Relaxed structures from a DFT study of these cases:
- MoO2Cl2 adsorbed on a full inhibitor layer of isopropanol (bound by iPrOH → C3H7O* + ½ H2; 5.0 per nm²) on bare TiN(100)
- the reaction MoO2Cl2 → MoO2Cl* + Cl* at a full inhibitor layer of isopropanol (bound by iPrOH → C3H7O* + ½ H2; 5.0 per nm²) on bare TiN(100)
- the reaction [C3H7O]* + MoO2Cl2 → Cl* + [C3H7O]MoO2Cl at a full inhibitor layer of isopropanol (bound by iPrOH → C3H7O* + ½ H2; 5.0 per nm²) on bare TiN(100)
- MoO2Cl2 adsorbed on a full inhibitor layer of isopropanol (bound by iPrOH → C3H7O* + ½ H2; 5.0 per nm²), less one molecule per cell, on bare TiN(100)
- the reaction [C3H7O]* + MoO2Cl2 → Cl* + [C3H7O]MoO2Cl at a full inhibitor layer of isopropanol (bound by iPrOH → C3H7O* + ½ H2; 5.0 per nm²), less one molecule per cell, on bare TiN(100)
- the reaction MoO2Cl2 → MoO2Cl2* (between the inhibitors) at a full inhibitor layer of isopropanol (bound by iPrOH → C3H7O* + ½ H2; 5.0 per nm²), less one molecule per cell, on bare TiN(100)

They can include metastable forms and reference structures, such as a clean host or a free molecule. Learned potentials proposed many of the starting structures, and made any amorphous part.

A slab (C27Cl2H63MoN80O11Ti80), relaxed in r2SCAN+rVV10 with the first 80 atoms held:
264
Lattice="13.3585 0 0 0 13.3585 0 0 0 27.5" pbc="T T F"
N 0 0 6
N 6.679 0 6
Ti 4.676 0.668 6
Ti 11.355 0.668 6
N 2.672 1.336 6
N 9.351 1.336 6
Ti 0.668 2.004 6
Ti 7.347 2.004 6
N 5.343 2.672 6
N 12.023 2.672 6
Ti 3.34 3.34 6
Ti 10.019 3.34 6
N 1.336 4.008 6
N 8.015 4.008 6
Ti 6.011 4.676 6
Ti 12.691 4.676 6
N 4.008 5.343 6
N 10.687 5.343 6
Ti 2.004 6.011 6
Ti 8.683 6.011 6
N 0 6.679 6
N 6.679 6.679 6
Ti 4.676 7.347 6
Ti 11.355 7.347 6
N 2.672 8.015 6
N 9.351 8.015 6
Ti 0.668 8.683 6
Ti 7.347 8.683 6
N 5.343 9.351 6
N 12.023 9.351 6
Ti 3.34 10.019 6
Ti 10.019 10.019 6
N 1.336 10.687 6
N 8.015 10.687 6
Ti 6.011 11.355 6
Ti 12.691 11.355 6
N 4.008 12.023 6
N 10.687 12.023 6
Ti 2.004 12.691 6
Ti 8.683 12.691 6
Ti 0 0 8.112
Ti 6.679 0 8.112
N 4.676 0.668 8.112
N 11.355 0.668 8.112
Ti 2.672 1.336 8.112
Ti 9.351 1.336 8.112
N 0.668 2.004 8.112
N 7.347 2.004 8.112
Ti 5.343 2.672 8.112
Ti 12.023 2.672 8.112
N 3.34 3.34 8.112
N 10.019 3.34 8.112
Ti 1.336 4.008 8.112
Ti 8.015 4.008 8.112
N 6.011 4.676 8.112
N 12.691 4.676 8.112
Ti 4.008 5.343 8.112
Ti 10.687 5.343 8.112
N 2.004 6.011 8.112
N 8.683 6.011 8.112
Ti 0 6.679 8.112
Ti 6.679 6.679 8.112
N 4.676 7.347 8.112
N 11.355 7.347 8.112
Ti 2.672 8.015 8.112
Ti 9.351 8.015 8.112
N 0.668 8.683 8.112
N 7.347 8.683 8.112
Ti 5.343 9.351 8.112
Ti 12.023 9.351 8.112
N 3.34 10.019 8.112
N 10.019 10.019 8.112
Ti 1.336 10.687 8.112
Ti 8.015 10.687 8.112
N 6.011 11.355 8.112
N 12.691 11.355 8.112
Ti 4.008 12.023 8.112
Ti 10.687 12.023 8.112
N 2.004 12.691 8.112
N 8.683 12.691 8.112
N 6.678 -0.001 10.229
Ti 4.685 0.712 10.22
Ti 11.371 0.671 10.229
N 2.673 1.334 10.233
Ti 0.679 2.006 10.241
Ti 7.353 2.019 10.231
N 12.029 2.676 10.234
Ti 3.327 3.336 10.238
Ti 10.016 3.336 10.237
N 8.019 4.014 10.234
Ti 6.014 4.669 10.237
Ti 12.701 4.676 10.238
N 4.011 5.349 10.243
Ti 2.008 6.02 10.239
Ti 8.694 6.011 10.239
N 0.003 6.679 10.233
Ti 11.357 7.335 10.236
Ti 4.687 7.372 10.23
N 9.348 8.014 10.23
Ti 0.65 8.689 10.237
Ti 7.318 8.653 10.207
Ti 3.35 9.973 10.215
Ti 10.054 9.998 10.219
N 1.342 10.686 10.236
N 8.024 10.688 10.236
Ti 5.995 11.326 10.208
Ti 12.688 11.361 10.231
N 3.998 12.024 10.241
N 10.685 12.025 10.228
Ti 1.976 12.703 10.232
Ti 8.699 12.743 10.21
N 0 0.002 10.267
N 9.358 1.347 10.262
N 5.344 2.682 10.265
N 1.338 4.01 10.266
N 10.691 5.339 10.267
N 6.679 6.669 10.266
N 2.668 8.011 10.267
N 5.345 9.349 10.264
N 12.026 9.35 10.266
Ti 6.689 0.016 12.199
Ti 2.674 1.333 12.243
Ti 12.036 2.662 12.225
Ti 8.016 4.013 12.241
Ti 4.008 5.332 12.224
Ti 0.004 6.692 12.23
Ti 9.361 8.007 12.232
Ti 1.318 10.693 12.224
Ti 8.002 10.697 12.193
Ti 4.025 12.004 12.221
Ti 10.682 12.033 12.21
N 4.685 0.651 12.32
N 11.355 0.669 12.32
N 0.67 1.993 12.34
N 7.35 2.003 12.319
N 3.335 3.347 12.332
N 10.027 3.331 12.325
N 6.007 4.66 12.333
N 12.701 4.675 12.327
N 2.01 6.013 12.327
N 8.683 6.016 12.323
N 4.674 7.345 12.307
N 11.353 7.333 12.322
N 0.647 8.696 12.329
N 7.369 8.694 12.288
N 3.333 10.028 12.313
N 10.002 10.037 12.319
N 6.027 11.381 12.305
N 12.681 11.35 12.321
N 2.015 12.682 12.339
N 8.677 12.693 12.337
Ti 5.369 9.362 12.548
Ti 9.357 1.339 12.613
Ti 5.344 2.66 12.607
Ti 1.337 4.017 12.63
Ti 10.698 5.328 12.603
Ti 6.677 6.691 12.577
Ti 2.683 8.035 12.592
Ti 11.991 9.355 12.602
Ti 0.004 13.346 12.613
O 5.47 9.497 14.339
H 3.025 0.674 14.422
O 9.307 1.331 14.432
O 5.265 2.473 14.409
O 1.252 4.024 14.436
O 10.622 5.215 14.413
O 6.561 6.716 14.371
O 2.617 8.008 14.393
H 8.94 8.682 14.356
O 11.761 9.319 14.408
O 13.308 13.173 14.412
H 8.232 3.611 14.526
H 4.568 12.051 14.539
H 12.217 2.658 14.637
H 0.243 6.625 14.576
H 0.977 10.623 14.615
H 9.219 12.035 14.716
H 4.342 5.145 14.755
H 10.095 7.359 14.821
H 8.117 5.38 14.898
H 3.366 10.78 14.953
H 6.96 11.635 14.985
H 2.796 2.334 15.079
C 9.658 8.319 15.107
H 5.294 0.596 15.193
C 3.28 1.368 15.238
C 8.497 4.417 15.23
H 4.906 7.496 15.228
H 12.194 11.643 15.167
H 0.179 8.26 15.274
C 4.256 11.304 15.289
H 7.717 0.505 15.41
C 4.787 1.558 15.373
H 0.211 1.815 15.402
H 10.398 3.458 15.414
H 13.028 4.808 15.443
H 2.48 6.27 15.43
C 0.582 7.26 15.408
C 10.75 9.342 15.397
H 10.307 10.344 15.383
C 13.091 12.217 15.431
C 8.807 0.623 15.542
C 12.917 2.68 15.485
C 0.357 3.961 15.533
C 10 4.476 15.451
C 5.66 6.739 15.461
C 2.093 7.293 15.492
C 5.362 10.292 15.488
C 0.911 11.275 15.498
C 4.991 5.386 15.608
H 1.819 11.863 15.6
C 9.475 12.623 15.599
H 10.553 12.772 15.622
H 5.726 4.586 15.676
C 6.694 10.947 15.795
H 7.485 10.2 15.889
H 9.044 8.144 15.992
H 2.863 0.905 16.136
H 7.97 4.159 16.15
H 4.035 11.857 16.204
H 0.154 6.821 16.311
H 5.079 9.643 16.326
H 12.305 2.584 16.385
H 0.83 10.607 16.357
H 4.359 5.368 16.499
H 9.181 12.061 16.487
H 6.883 8.104 16.593
H 12.103 0.285 16.728
C 6.404 7.134 16.726
H 6.638 11.516 16.726
C 9.06 1.382 16.835
C 5.148 2.03 16.772
H 6.215 2.25 16.836
H 8.581 2.357 16.827
C 1.128 4.058 16.842
H 1.787 4.926 16.848
C 10.34 5.099 16.796
C 2.544 7.941 16.791
H 3.629 8.004 16.849
C 11.345 9.106 16.778
C 12.898 12.902 16.775
H 11.418 5.236 16.896
H 9.858 6.072 16.91
H 11.67 8.071 16.889
H 2.145 8.953 16.868
H 10.134 1.522 16.981
H 4.589 2.93 17.031
H 1.734 3.163 17
H 7.171 6.396 16.972
H 12.201 9.758 16.954
H 0.462 0.039 17.087
H 4.901 1.253 17.498
H 10.594 9.313 17.544
H 12.64 12.162 17.535
H 10 4.452 17.608
H 5.716 7.209 17.57
H 8.67 0.815 17.683
H 0.433 4.148 17.68
H 2.184 7.372 17.652
O 2.812 12.821 18.11
O 4.176 10.406 18.536
Mo 2.998 11.472 19.134
Cl 0.998 10.38 19.356
Cl 3.533 12.145 21.24

A slab (C27Cl2H63MoN80O11Ti80), relaxed in r2SCAN+rVV10 with the first 80 atoms held:
264
Lattice="13.3585 0 0 0 13.3585 0 0 0 27.5" pbc="T T F"
N 0 0 6
N 6.679 0 6
Ti 4.676 0.668 6
Ti 11.355 0.668 6
N 2.672 1.336 6
N 9.351 1.336 6
Ti 0.668 2.004 6
Ti 7.347 2.004 6
N 5.343 2.672 6
N 12.023 2.672 6
Ti 3.34 3.34 6
Ti 10.019 3.34 6
N 1.336 4.008 6
N 8.015 4.008 6
Ti 6.011 4.676 6
Ti 12.691 4.676 6
N 4.008 5.343 6
N 10.687 5.343 6
Ti 2.004 6.011 6
Ti 8.683 6.011 6
N 0 6.679 6
N 6.679 6.679 6
Ti 4.676 7.347 6
Ti 11.355 7.347 6
N 2.672 8.015 6
N 9.351 8.015 6
Ti 0.668 8.683 6
Ti 7.347 8.683 6
N 5.343 9.351 6
N 12.023 9.351 6
Ti 3.34 10.019 6
Ti 10.019 10.019 6
N 1.336 10.687 6
N 8.015 10.687 6
Ti 6.011 11.355 6
Ti 12.691 11.355 6
N 4.008 12.023 6
N 10.687 12.023 6
Ti 2.004 12.691 6
Ti 8.683 12.691 6
Ti 0 0 8.112
Ti 6.679 0 8.112
N 4.676 0.668 8.112
N 11.355 0.668 8.112
Ti 2.672 1.336 8.112
Ti 9.351 1.336 8.112
N 0.668 2.004 8.112
N 7.347 2.004 8.112
Ti 5.343 2.672 8.112
Ti 12.023 2.672 8.112
N 3.34 3.34 8.112
N 10.019 3.34 8.112
Ti 1.336 4.008 8.112
Ti 8.015 4.008 8.112
N 6.011 4.676 8.112
N 12.691 4.676 8.112
Ti 4.008 5.343 8.112
Ti 10.687 5.343 8.112
N 2.004 6.011 8.112
N 8.683 6.011 8.112
Ti 0 6.679 8.112
Ti 6.679 6.679 8.112
N 4.676 7.347 8.112
N 11.355 7.347 8.112
Ti 2.672 8.015 8.112
Ti 9.351 8.015 8.112
N 0.668 8.683 8.112
N 7.347 8.683 8.112
Ti 5.343 9.351 8.112
Ti 12.023 9.351 8.112
N 3.34 10.019 8.112
N 10.019 10.019 8.112
Ti 1.336 10.687 8.112
Ti 8.015 10.687 8.112
N 6.011 11.355 8.112
N 12.691 11.355 8.112
Ti 4.008 12.023 8.112
Ti 10.687 12.023 8.112
N 2.004 12.691 8.112
N 8.683 12.691 8.112
N 6.681 -0.001 10.225
Ti 4.692 0.712 10.22
Ti 11.37 0.671 10.229
N 2.677 1.336 10.234
Ti 0.679 2.005 10.236
Ti 7.359 2.015 10.235
N 12.029 2.676 10.236
Ti 3.33 3.341 10.24
Ti 10.018 3.337 10.238
N 8.018 4.014 10.233
Ti 6.008 4.671 10.244
Ti 12.699 4.679 10.237
N 4.011 5.348 10.241
Ti 2.012 6.014 10.244
Ti 8.69 6.013 10.242
N 0.004 6.678 10.238
Ti 11.354 7.335 10.235
Ti 4.685 7.364 10.238
N 9.345 8.014 10.232
Ti 0.647 8.683 10.232
Ti 7.313 8.651 10.212
Ti 3.356 9.974 10.207
Ti 10.053 9.996 10.217
N 1.342 10.685 10.235
N 8.024 10.685 10.236
Ti 6.001 11.329 10.208
Ti 12.689 11.364 10.223
N 4.002 12.026 10.241
N 10.686 12.024 10.228
Ti 1.979 12.706 10.224
Ti 8.7 12.742 10.207
N 0.001 0.002 10.265
N 9.361 1.346 10.262
N 5.348 2.68 10.268
N 1.338 4.009 10.268
N 10.689 5.34 10.268
N 6.678 6.669 10.27
N 2.667 8.01 10.269
N 5.345 9.349 10.266
N 12.025 9.35 10.266
Ti 6.7 0.012 12.203
Ti 2.68 1.334 12.241
Ti 12.029 2.664 12.223
Ti 8.022 4.014 12.238
Ti 4.002 5.324 12.249
Ti 0.006 6.689 12.24
Ti 9.354 8.006 12.235
Ti 1.322 10.69 12.207
Ti 8.005 10.696 12.194
Ti 4.028 12.012 12.216
Ti 10.687 12.033 12.207
N 4.689 0.649 12.324
N 11.354 0.67 12.332
N 0.672 1.991 12.329
N 7.36 2 12.327
N 3.335 3.341 12.332
N 10.031 3.335 12.328
N 6.012 4.656 12.322
N 12.698 4.673 12.326
N 2.003 6.009 12.318
N 8.675 6.017 12.332
N 11.351 7.337 12.321
N 4.667 7.353 12.297
N 0.647 8.702 12.323
N 7.358 8.692 12.309
N 3.328 10.039 12.294
N 10 10.038 12.312
N 6.03 11.379 12.31
N 12.688 11.353 12.319
N 2.023 12.68 12.331
N 8.69 12.683 12.322
Ti 9.359 1.327 12.629
Ti 5.35 2.65 12.597
Ti 1.329 4.001 12.616
Ti 10.702 5.341 12.595
Ti 6.663 6.684 12.6
Ti 2.677 8.046 12.576
Ti 5.356 9.368 12.554
Ti 11.984 9.363 12.579
Ti 0.017 13.346 12.607
H 8.889 8.709 14.33
O 5.333 9.494 14.339
O 9.25 1.289 14.443
O 5.277 2.522 14.403
O 1.227 3.982 14.424
O 10.655 5.283 14.408
H 3.694 5.982 14.359
O 6.466 6.637 14.396
O 2.585 8.084 14.374
O 11.732 9.35 14.392
O 0.016 13.185 14.394
H 3.127 0.701 14.499
H 8.364 3.681 14.479
H 7.145 12.86 14.582
H 12.33 2.427 14.735
H 0.889 6.188 14.728
H 13.226 7.685 14.705
H 4.834 4.624 14.808
H 10.061 7.421 14.847
H 3.478 11.331 14.797
H 5.098 12.098 14.821
H 2.743 2.383 15.019
H 8.139 5.374 15.054
C 4.4 5.58 15.1
C 9.611 8.386 15.095
H 12.913 11.339 15.1
H 10.879 12.794 15.107
C 3.279 1.467 15.275
H 7.491 1.833 15.303
C 8.589 4.408 15.275
C 0.595 7.091 15.266
C 10.694 9.433 15.347
H 10.244 10.435 15.264
H 10.535 3.534 15.431
H 12.952 4.711 15.388
C 5.482 6.603 15.417
H 5.025 7.594 15.44
H 0.818 9.797 15.431
C 4.41 11.445 15.365
H 5.312 0.817 15.509
C 8.307 1.122 15.486
C 4.758 1.764 15.48
C 0.344 3.927 15.533
C 10.089 4.534 15.465
H 8.552 12.344 15.511
C 12.973 12.368 15.477
C 7.74 13.076 15.478
H 0.354 1.774 15.598
C 12.998 2.593 15.59
C 1.834 7.921 15.553
C 5.047 10.079 15.578
H 7.111 10.616 15.857
C 11.593 12.797 15.936
H 3.775 5.398 15.977
H 8.992 8.244 15.985
C 1.473 9.273 16.13
H 4.316 9.437 16.089
H 2.846 1.049 16.186
H 8.115 4 16.169
H 0.104 6.786 16.192
H 1.636 12.22 16.227
H 11.626 0.456 16.321
H 2.475 7.382 16.269
H 2.356 9.877 16.325
H 4.16 11.931 16.311
H 7.095 12.921 16.344
C 6.319 10.107 16.408
H 12.378 2.541 16.489
H 6.646 9.086 16.605
C 0.637 12.455 16.595
C 11.271 9.268 16.744
H 11.225 12.138 16.725
H 9.532 2.305 16.835
C 4.996 2.494 16.792
H 4.396 3.403 16.843
C 1.117 4.177 16.819
H 1.692 5.1 16.757
C 10.418 5.188 16.799
C 6.124 6.307 16.765
C 8.925 1.402 16.85
H 6.048 2.767 16.891
H 6.396 5.255 16.85
H 11.49 5.372 16.886
H 9.895 6.141 16.901
H 7.023 6.909 16.907
H 11.652 8.253 16.877
H 12.088 9.968 16.912
H 0.66 0.095 17.031
H 1.802 3.352 17.024
H 0.937 9.153 17.073
H 9.554 0.571 17.171
H 6.164 10.616 17.361
H 0.398 11.748 17.393
H 10.498 9.448 17.495
H 8.133 1.526 17.592
H 4.721 1.853 17.629
H 10.111 4.543 17.625
H 5.422 6.544 17.568
H 0.427 4.259 17.663
O 2.977 0.197 18.499
Cl 3.579 10.361 18.999
Cl 6.125 12.933 19.08
Mo 3.904 12.567 19.527
O 3.562 12.848 21.155

A slab (C27Cl2H63MoN80O11Ti80, net moment 0.6 μB), relaxed in r2SCAN+rVV10 with the first 80 atoms held:
264
Lattice="13.3585 0 0 0 13.3585 0 0 0 27.5" pbc="T T F"
N 0 0 6
N 6.679 0 6
Ti 4.676 0.668 6
Ti 11.355 0.668 6
N 2.672 1.336 6
N 9.351 1.336 6
Ti 0.668 2.004 6
Ti 7.347 2.004 6
N 5.343 2.672 6
N 12.023 2.672 6
Ti 3.34 3.34 6
Ti 10.019 3.34 6
N 1.336 4.008 6
N 8.015 4.008 6
Ti 6.011 4.676 6
Ti 12.691 4.676 6
N 4.008 5.343 6
N 10.687 5.343 6
Ti 2.004 6.011 6
Ti 8.683 6.011 6
N 0 6.679 6
N 6.679 6.679 6
Ti 4.676 7.347 6
Ti 11.355 7.347 6
N 2.672 8.015 6
N 9.351 8.015 6
Ti 0.668 8.683 6
Ti 7.347 8.683 6
N 5.343 9.351 6
N 12.023 9.351 6
Ti 3.34 10.019 6
Ti 10.019 10.019 6
N 1.336 10.687 6
N 8.015 10.687 6
Ti 6.011 11.355 6
Ti 12.691 11.355 6
N 4.008 12.023 6
N 10.687 12.023 6
Ti 2.004 12.691 6
Ti 8.683 12.691 6
Ti 0 0 8.112
Ti 6.679 0 8.112
N 4.676 0.668 8.112
N 11.355 0.668 8.112
Ti 2.672 1.336 8.112
Ti 9.351 1.336 8.112
N 0.668 2.004 8.112
N 7.347 2.004 8.112
Ti 5.343 2.672 8.112
Ti 12.023 2.672 8.112
N 3.34 3.34 8.112
N 10.019 3.34 8.112
Ti 1.336 4.008 8.112
Ti 8.015 4.008 8.112
N 6.011 4.676 8.112
N 12.691 4.676 8.112
Ti 4.008 5.343 8.112
Ti 10.687 5.343 8.112
N 2.004 6.011 8.112
N 8.683 6.011 8.112
Ti 0 6.679 8.112
Ti 6.679 6.679 8.112
N 4.676 7.347 8.112
N 11.355 7.347 8.112
Ti 2.672 8.015 8.112
Ti 9.351 8.015 8.112
N 0.668 8.683 8.112
N 7.347 8.683 8.112
Ti 5.343 9.351 8.112
Ti 12.023 9.351 8.112
N 3.34 10.019 8.112
N 10.019 10.019 8.112
Ti 1.336 10.687 8.112
Ti 8.015 10.687 8.112
N 6.011 11.355 8.112
N 12.691 11.355 8.112
Ti 4.008 12.023 8.112
Ti 10.687 12.023 8.112
N 2.004 12.691 8.112
N 8.683 12.691 8.112
N 6.678 -0.001 10.229
Ti 4.685 0.712 10.219
Ti 11.371 0.67 10.229
N 2.673 1.334 10.233
Ti 0.679 2.006 10.241
Ti 7.353 2.019 10.231
N 12.029 2.675 10.235
Ti 3.327 3.336 10.237
Ti 10.017 3.336 10.237
N 8.02 4.014 10.234
Ti 6.014 4.669 10.237
Ti 12.701 4.676 10.238
N 4.011 5.349 10.244
Ti 2.007 6.02 10.239
Ti 8.693 6.011 10.239
N 0.003 6.679 10.234
Ti 11.357 7.335 10.235
Ti 4.687 7.372 10.23
N 9.348 8.014 10.231
Ti 0.65 8.689 10.236
Ti 7.318 8.652 10.207
Ti 3.35 9.973 10.214
Ti 10.054 9.998 10.219
N 1.342 10.686 10.237
N 8.024 10.688 10.236
Ti 5.995 11.326 10.208
Ti 12.688 11.361 10.23
N 3.998 12.024 10.241
N 10.685 12.025 10.229
Ti 1.976 12.703 10.232
Ti 8.699 12.743 10.21
N -0.001 0.002 10.267
N 9.358 1.347 10.262
N 5.344 2.682 10.264
N 1.338 4.01 10.266
N 10.691 5.339 10.267
N 6.679 6.669 10.266
N 2.668 8.01 10.266
N 5.345 9.349 10.263
N 12.026 9.35 10.266
Ti 6.689 0.016 12.2
Ti 2.674 1.333 12.243
Ti 12.036 2.662 12.226
Ti 8.016 4.013 12.242
Ti 4.008 5.332 12.225
Ti 0.003 6.692 12.231
Ti 9.361 8.007 12.233
Ti 1.317 10.693 12.225
Ti 8.002 10.697 12.194
Ti 4.025 12.004 12.223
Ti 10.682 12.032 12.211
N 4.685 0.651 12.318
N 11.355 0.669 12.319
N 0.67 1.993 12.339
N 7.35 2.003 12.318
N 3.335 3.348 12.331
N 10.027 3.331 12.324
N 6.007 4.66 12.332
N 12.701 4.675 12.326
N 2.01 6.013 12.325
N 8.683 6.016 12.323
N 4.674 7.345 12.306
N 11.353 7.332 12.322
N 0.647 8.696 12.327
N 7.369 8.694 12.287
N 3.332 10.028 12.312
N 10.002 10.037 12.318
N 6.027 11.381 12.303
N 12.681 11.35 12.32
N 2.015 12.682 12.337
N 8.677 12.692 12.336
Ti 5.369 9.362 12.548
Ti 9.357 1.338 12.615
Ti 5.344 2.66 12.608
Ti 1.337 4.016 12.631
Ti 10.698 5.328 12.604
Ti 6.677 6.691 12.578
Ti 2.683 8.035 12.593
Ti 11.99 9.355 12.603
Ti 0.004 13.346 12.615
O 5.469 9.497 14.337
H 3.025 0.674 14.421
O 9.306 1.327 14.432
O 5.264 2.473 14.407
O 1.249 4.023 14.435
O 10.621 5.212 14.412
O 6.558 6.716 14.37
O 2.614 8.005 14.392
H 8.939 8.68 14.356
O 11.758 9.319 14.407
O 13.307 13.172 14.411
H 8.229 3.611 14.526
H 4.57 12.054 14.539
H 12.215 2.658 14.637
H 0.238 6.625 14.575
H 0.976 10.625 14.616
H 9.218 12.032 14.718
H 4.339 5.145 14.756
H 10.095 7.358 14.822
H 8.115 5.381 14.899
H 3.364 10.784 14.946
H 6.958 11.634 14.989
H 2.794 2.335 15.076
C 9.657 8.317 15.107
H 5.292 0.598 15.194
C 3.278 1.37 15.237
C 8.496 4.417 15.23
H 4.905 7.497 15.23
H 12.192 11.645 15.167
H 0.176 8.26 15.274
C 4.254 11.307 15.286
H 7.715 0.503 15.41
C 4.785 1.56 15.373
H 0.208 1.814 15.402
H 10.395 3.456 15.413
H 13.027 4.807 15.444
H 2.475 6.268 15.429
C 0.578 7.259 15.407
C 10.749 9.341 15.398
H 10.305 10.343 15.382
C 13.089 12.218 15.433
C 8.804 0.62 15.544
C 12.915 2.679 15.485
C 0.356 3.96 15.534
C 9.998 4.474 15.451
C 5.658 6.739 15.462
C 2.089 7.291 15.493
C 5.358 10.293 15.487
C 0.909 11.276 15.501
C 4.989 5.386 15.608
H 1.817 11.862 15.606
C 9.472 12.62 15.601
H 10.55 12.768 15.629
H 5.723 4.586 15.676
C 6.69 10.946 15.797
H 7.481 10.199 15.893
H 9.042 8.142 15.992
H 2.861 0.906 16.134
H 7.969 4.158 16.15
H 4.029 11.859 16.2
H 0.15 6.82 16.31
H 5.072 9.645 16.324
H 12.303 2.582 16.384
H 0.827 10.608 16.36
H 4.357 5.369 16.5
H 9.173 12.059 16.488
H 6.882 8.102 16.594
H 12.101 0.289 16.726
C 6.403 7.133 16.727
H 6.632 11.514 16.729
C 9.058 1.381 16.835
C 5.145 2.032 16.772
H 6.212 2.252 16.837
H 8.579 2.356 16.826
C 1.127 4.055 16.843
C 10.34 5.097 16.796
C 2.54 7.939 16.791
C 11.344 9.106 16.778
C 12.896 12.905 16.775
H 1.786 4.921 16.851
H 11.418 5.233 16.896
H 9.859 6.07 16.91
H 3.625 8.001 16.851
H 11.669 8.072 16.891
H 2.142 8.951 16.869
H 10.132 1.52 16.983
H 4.586 2.933 17.03
H 1.73 3.158 17.001
H 7.168 6.393 16.973
H 12.199 9.758 16.956
H 0.46 0.041 17.088
H 4.897 1.256 17.499
H 10.593 9.314 17.544
H 12.639 12.167 17.536
H 9.998 4.45 17.607
H 5.715 7.209 17.571
H 8.666 0.815 17.683
H 0.431 4.145 17.68
H 2.179 7.371 17.652
O 2.812 12.856 18.067
O 4.189 10.412 18.503
Mo 3.011 11.496 19.085
Cl 1.001 10.405 19.333
Cl 3.505 12.153 21.215
